[optB88-vdW//rev-vdW-DF2] reaction Al(CH3CH(CH2)CH3)3* + Ti(N(CH3)2)2Cl2* → Al(CH3CH(CH2)CH3)3Cl* + Ti(N(CH3)2)2Cl* on Al-terminated γ-TiAl(110) (remark: this method puts whole depositions too far uphill): ΔE_rxn (species adsorbed separately) = -0.11 eV
[rev-vdW-DF2//r2SCAN+rVV10] clean (10-10)-oriented GaN surface, reaction InCH3(g) → InCH3* (adsorption of a growth species), 1.32 nm² cell (remark: not checked against measurements): adsorbate binding energy E_b (negative if bound) = -1.99 eV
[r2SCAN + T-matrix and Boltzmann transport] cubic diamond (carbon), substitutional Au impurity, neutral, 3 unpaired electrons, 1e20 defects/cm³ (remark: this method missed its lab check; leaves out scattering by the defect's spin or reorientation): lattice thermal conductivity κ_L at 300 K in the mass-only approximation for defect scattering = 491 W/(m·K), lattice thermal conductivity at 300 K with defect scattering from force-constant changes only = 867 W/(m·K)
[PBE0-D3(BJ)//ωB97X-D3(BJ)] gas-phase dissociative ionization e⁻ + Me2NNH2 → CH3N(CH2)NH2 + H⁺ + 2 e⁻, parent molecule: 1,1-dimethylhydrazine: E_th (thermochemical, 0 K) = 17.40 eV
[binary-encounter-Bethe (BEB) theory on Hartree-Fock orbitals with an ωB97M-V threshold] gaseous CuCl(NH2), name: amidochlorocopper (remark: not checked against measurements; its ionization threshold is unsure; Hartree-Fock's electronic state may differ from DFT's): electron-impact ionization rate constant (Maxwellian EEDF, T_e = 2 eV) = 2.7e-16 m³/s, electron-impact ionization rate constant (Maxwellian EEDF, T_e = 3 eV) = 2e-15 m³/s, electron-impact ionization rate constant (Maxwellian EEDF, T_e = 5 eV) = 1.2e-14 m³/s, electron-impact ionization rate constant (Maxwellian EEDF, T_e = 10 eV) = 5.8e-14 m³/s
[r2SCAN meta-GGA] non-crystalline In-Zn oxide of metal composition In:Zn = 1:1, Zn atom (with a share of the trapped electrons; neighbours O at 1.93, 1.94 and 2.04 Å; nearest metal In at 2.82 Å; 1.92 Å from the defect) at an O vacancy (charge 0; the missing O was bonded to 3 In and 1 Zn; nearest metals Zn at 1.9 Å, In at 2.1 Å, In at 2.2 Å, In at 2.7 Å and Zn at 3.3 Å) (remark: not checked against measurements; a learned potential made the glass; the structure isn't a minimum in HSE06; it may ionize in a larger cell; with the core hole its sign may differ): initial-state Zn 1s core-level binding energy shift relative to the Zn average in the defect-free film = 0.89 eV, initial-state ΔBE(Zn 1s) vs. the same atom without the defect = 0.94 eV
[r2SCAN meta-GGA] amorphous InGaZnO4 of low density (5.53 g/cm³), O atom (bonded to 1 In and 2 Ga at 1.83 to 2.08 Å), defect-free, quenched sample 4 (remark: such values missed their lab check; a learned potential made the glass): oxygen-17 quadrupolar coupling C_Q = 5.62 MHz, η (EFG) = 0.60
[PBE0-D3(BJ)//ωB97X-D3(BJ)] gaseous Sn(vinyl)2, name: divinyltin (remark: not checked against measurements): vertical IE = 7.99 eV, AIE = 7.61 eV, EA_v = 0.95 eV, EA_ad = 1.10 eV, E(neutral) − E(anion) at the anion's equilibrium geometry = 1.08 eV
[DFT (PBEsol)] HfO2 in the tetragonal P42/nmc phase with 6.25% cerium substitution on the cation sublattice, clamped to the polar phase's (111) plane at +1% biaxial strain, in its own lowest orientation, one quasi-random Hf30Ce2O64 cell (remark: not checked against measurements; the tetragonal cell is distorted, and is tetragonal only on average): shortest pseudocubic lattice parameter = 5.088 Å, length of the middle pseudocubic axis = 5.109 Å, longest edge of the pseudocubic cell = 5.218 Å
[transition-state theory on rev-vdW-DF2//r2SCAN+rVV10] bare Si0.5Ge0.5(100) slab whose surface dimers are buckled with p(2×2) periodicity, B2H6 adsorbed, 1.22 nm² cell, gas at 10 Pa (remark: not checked against measurements; one random arrangement of the alloy): lg θ_eq for molecular adsorption at 250 °C, with no reactions considered = -8.1
[r2SCAN+rVV10] Hf(OtBu)4 adsorbed on bare Ru(0001), coverage 0.63 per nm², intact: deformation energy of the substrate = 0.34 eV, adsorbate strain energy (distortion/interaction analysis) = 3.88 eV, adsorbate-slab interaction energy, excluding deformation energies = -7.14 eV, non-local dispersion part of the adsorption energy = -2.07 eV
[r2SCAN+rVV10] Ca-Ti co-doped wurtzite AlN with 12.5% Ca and 12.5% Ti on the cation sites, stress-free, one quasi-random Al36Ca6Ti6N48 cell, uniform polarization reversal through the layered hexagonal structure: mean anion displacement relative to the cations = 1.138 Å, path-averaged effective charge of an anion = -3.04 e
[r2SCAN+rVV10] Sc-doped wurtzite AlN with Sc on 25% of cation sites, (0001) film at +1% biaxial strain, one quasi-random Al36Sc12N48 cell, uniform polarization reversal through the layered hexagonal structure: transition-state cell volume normalised by the number of cation sites = 20.23 Å³, transition-state c/a ratio = 1.358, theoretical electronic band gap (at the transition state) = 2.02 eV
[DD-RSH-CAM] quartz (silica) in P3221, no. 154, P in an interstitial position (remark: this charge state isn't settled): nearest-neighbour P–O distance, charge state +3 = 1.50 Å, nearest-neighbour P–O distance, charge state +2 = 1.55 Å, nearest-neighbour P–O distance, charge state +1 = 1.56 Å, nearest-neighbour P–O distance, charge state 0 = 1.62 Å, nearest-neighbour P–O distance, charge state -1 = 1.62 Å, nearest-neighbour P–Si distance, charge state -3 = 2.29 Å
[transition-state theory on rev-vdW-DF2//r2SCAN+rVV10 (no better than guessing on published processes)] adsorbate-free TiN(100) versus a-Si3N4 with coverages of 4.3 NH2 nm⁻² and 4.3 NH nm⁻², initial uptake of bis(ethylcyclopentadienyl)ruthenium after the inhibitor N,N-dimethylaniline (100 Pa; a full layer wherever it stays), precursor at 10 Pa (remark: this method missed its lab check on sticking probabilities; first steps on ideal surfaces, not a film's selectivity; one patch of a glass that a learned potential made; the limits are for a further step that takes 1 s or no time; the slab has a lower form; this approach missed its lab check on selectivity): lower end of the estimated range of log10 of the TiN(100) versus Si3N4 uptake-rate ratio at 150 °C = 14.8, lower end of the estimated range of log10 of the TiN(100) versus Si3N4 uptake-rate ratio at 250 °C = 12.1, lower end of the estimated range of log10 of the TiN(100) versus Si3N4 uptake-rate ratio at 350 °C = 10.2, upper estimate of the log10 relative uptake rate, TiN (100) versus Si3N4, at 150 °C = 18.7, upper estimate of the log10 relative uptake rate, TiN (100) versus Si3N4, at 250 °C = 15.2, upper estimate of the log10 relative uptake rate, TiN (100) versus Si3N4, at 350 °C = 12.9
[r2SCAN+rVV10] orthorhombic antipolar HfO2 (space group No. 61, Pbca) containing samarium on 6.25% of its cation sites and charge-balancing oxygen vacancies on 1.56% of its O sites, stress-free, one quasi-random Hf30Sm2O63 cell: average QTAIM atomic charge of Sm = 2.21 e, average QTAIM atomic charge of Hf = 2.73 e, average QTAIM atomic charge of O = -1.37 e
[DFT-LDA] rutile TiO2 with 1 Zn for Ti and 1 O vacancy in 12 formula units, lowest arrangement found, stress-free, space group Pm, the ideal rutile cell's axes a ≤ b (remark: not checked against measurements; undoped rutile TiO2 comes out much too soft; includes local shifts around the defects): polar displacement parallel to a averaged over titanium sites = 0.005 Å, mean polar displacement Δ_Ti along b = 0.005 Å, site-averaged Ti polar displacement δ_c = 0.065 Å
[harmonic transition-state theory on RPBE//rev-vdW-DF2] reaction C5H6* → C5H5* + H* on the Al-terminated RuAl(100) surface: 200 °C forward rate constant, log10(k/s⁻¹) = 6.4, 300 °C forward rate constant, log10(k/s⁻¹) = 7.7, 400 °C forward rate constant, log10(k/s⁻¹) = 8.6, log10 of the backward rate constant in site⁻¹ s⁻¹ at 300 °C and unit coverages = 4.5, reactive sticking coefficient at 300 °C (log10) = -5.3
[ωB97M-V/SMD//B3LYP-D4] first intermediate in the aqueous cleavage of the Si-As bond of Si(OH)3-AsH2 (a cluster model of arsenic-doped silicon) by HF2⁻, 3 further explicit waters, etchant at 1 mol/L, associative path; at this point: adduct: Wiberg bond order between the central Si and the leaving As = 0.84, central Si atomic charge (IAO) = 1.64 e, leaving As atom charge (IAO) = -0.19 e, Wiberg bond index of the newly formed Si–F bond = 0.45
[r2SCAN+rVV10] vacancy-compensated Sr-doped Pca2₁ HfO2, Sr on 3.12% of cation sites and vacancies on 1.56% of O sites, (111) film at +2% biaxial strain, one quasi-random Hf31SrO63 cell, single domain, axis 1 the long one and 3 along the polarization as counted from fluorite: e33^clamped-ion = 0.57 C/m2, e33, ionic part = -1.94 C/m2, clamped-ion C33 = 424 GPa
[ωB97M-V//r2SCAN+rVV10] Al(CH3)3 on mono-Cl-terminated Si(100)-2×1 (one Cl per dimer atom), coverage 0.85 per nm², intact (remark: not checked against measurements; at best metastable, as a reacted form is lower in r2SCAN+rVV10): adsorption energy referenced to ½ (AlMe3)2 = 0.07 eV
[PBE0-D3(BJ)] gas-phase reaction ZnCl → Zn + Cl: ΔH_diss(298 K) of the bond = 220.7 kJ/mol, ΔS_rxn at 298 K and 1 bar = 82 J/(mol K)
[RPBE//rev-vdW-DF2] splitting of the cyclic adsorbate CH2CHCHCHCHCH into adsorbed C6H6 and one hydrogen adatom on the (111) face of iridium: forward activation barrier from the adsorbed reactant = 0.55 eV
[PBEsol ΔSCF on r2SCAN geometries] TiN(111)/orthorhombic Hf0.5Zr0.5O2/TiN(111) stack with 5.6 additional O atoms per nm², O atom (bonded to 3 Ti at 2.03 to 2.64 Å and 2 Hf at 2.14 to 2.27 Å; 2.3 Å from the defect's centre; 1.5 Å into the orthorhombic Hf0.5Zr0.5O2 from the electrode's outer plane that the polarization points towards) at F on O's site (2.0 Å into the orthorhombic Hf0.5Zr0.5O2 from the electrode's outer plane that the polarization points towards) in a stack (remark: atoms' shifts narrowly missed their lab check; one small model of the interface; the oxide has a head-to-head domain wall; the shift's zero is unsure by a few tenths of an eV): core-level O 1s binding-energy shift (relative to the mean line 3 to 5.5 Å from the metal in the orthorhombic Hf0.5Zr0.5O2 without the defect) = -0.45 eV, initial-state part of the O 1s shift (relative to the mean line 3 to 5.5 Å from the metal in the orthorhombic Hf0.5Zr0.5O2 without the defect) = -0.02 eV, final-state (screening) part of the O 1s shift (relative to the mean line 3 to 5.5 Å from the metal in the orthorhombic Hf0.5Zr0.5O2 without the defect) = -0.43 eV